| Crystal | Case | Functional | Remark | Reaction energy for dissociation at 0 K [eV] |
|---|---|---|---|---|
| gas-phase dissociation SiH(OMe)⁺ → Si(OMe)⁺ + H | - | ωB97M-V//ωB97X-D3(BJ) | not checked against measurements | 0.81 |
| the gas-phase dissociation ZnHPh⁻ → ZnH⁻ + Ph | - | ωB97M-V//ωB97X-D3(BJ) | not checked against measurements; the ion is at best metastable | 2.48 |
| the gas-phase dissociation Si2HCl5⁻ → SiCl3 + SiHCl2⁻ | parent molecule: pentachlorodisilane | ωB97M-V//ωB97X-D3(BJ) | not checked against measurements | 1.94 |
| gas-phase dissociation (SiMe2OMe)2O⁺ (rearranged) → (CH3)2SiOSi(CH3)2OCH3 + OCH3⁺ (rearranged) | parent molecule: 1,3-dimethoxytetramethyldisiloxane | ωB97M-V//ωB97X-D3(BJ) | not checked against measurements | 3.91 |